Simulation summary

Within r2SCAN+rVV10, W_3 cluster on TiN(111) with F at 100% of the next-layer N sites (energetically best mounded or standing shape) (remark: an idealized termination) is found to have a shortest W-W bond length in the cluster of 2.26 Å, a nearest-neighbor distance to a surface F atom of 2.31 Å, a total Bader charge of the cluster of 0.67 e, a Σm_Hirshfeld over the cluster atoms (spin only) of 0.7 Bohr magnetons and an energy to detach the cluster from the support with its shape held frozen (positive if bound) of 0.98 eV.

Within r2SCAN+rVV10, W_5 on α-cristobalite SiO2(101) with 4.9 Cl/nm² (energetically best mounded or standing shape) is found to have a shortest W-W bond length in the cluster of 2.30 Å, a nearest-neighbor distance to a surface Cl atom of 2.56 Å, a total Bader charge of the cluster of 0.12 e, a Σm_Hirshfeld over the cluster atoms (spin only) of 0.0 Bohr magnetons and an energy to detach the cluster from the support with its shape held frozen (positive if bound) of 1.67 eV.

a 3-atom W cluster adsorbed on H-passivated Si(100)-2×1, one H bonded to every dimer atom (most stable structure found, including reactions with the surface) was studied in r2SCAN+rVV10 (remark: an atom lies within the surface; it reacts with the surface, and a lower structure may well be missing), where its shortest W-W bond length in the cluster equals 2.42 Å, its nearest-neighbor distance to a surface H atom equals 1.72 Å, its Σm_Hirshfeld over the cluster atoms (spin only) equals 0.0 Bohr magnetons and its energy to detach the cluster from the support with its shape held frozen (positive if bound) equals 10.57 eV.